Calculated properties

[a collision-limit estimate on ωB97M(2)//PBE0-D3(BJ)] the gas-phase reaction MoF5Cl → MoF5 + Cl (remark: not checked against measurements): common logarithm of an upper bound on the high-pressure-limit rate constant in s⁻¹ at 200 °C = -4.7, common logarithm of an upper bound on the high-pressure-limit rate constant in s⁻¹ at 300 °C = -0.8, common logarithm of an upper bound on the high-pressure-limit rate constant in s⁻¹ at 400 °C = 1.9
[a collision-limit estimate on r²SCAN-D4//PBE0-D3(BJ)] gas-phase reaction Cr(PF3)4 → Cr(PF3)3 + PF3 (remark: not checked against measurements; a ground state's spin is unsure): common logarithm of an upper bound on the high-pressure-limit rate constant in s⁻¹ at 200 °C = 3.9, common logarithm of an upper bound on the high-pressure-limit rate constant in s⁻¹ at 300 °C = 7.0, common logarithm of an upper bound on the high-pressure-limit rate constant in s⁻¹ at 400 °C = 9.2
[a collision-limit estimate on ωB97M-V//PBE0-D3(BJ)] gas-phase reaction SeMe(SiMe3) → SeMe + SiMe3 (remark: not checked against measurements): common logarithm of an upper bound on the high-pressure-limit rate constant in s⁻¹ at 200 °C = -18.3, common logarithm of an upper bound on the high-pressure-limit rate constant in s⁻¹ at 300 °C = -11.9, common logarithm of an upper bound on the high-pressure-limit rate constant in s⁻¹ at 400 °C = -7.4
[a collision-limit estimate on CCSD(T)//PBE0-D3(BJ)] gas-phase reaction WF4(OH)2 → WF4(OH) + OH (remark: not checked against measurements): common logarithm of an upper bound on the high-pressure-limit rate constant in s⁻¹ at 200 °C = -22.9, common logarithm of an upper bound on the high-pressure-limit rate constant in s⁻¹ at 300 °C = -15.8, common logarithm of an upper bound on the high-pressure-limit rate constant in s⁻¹ at 400 °C = -10.8